* pyrochlore Lu2V2O7 (Fd-3m): the filling of voids (a learned potential's choice of filling) incorporated Li content x (atoms/f.u.) 1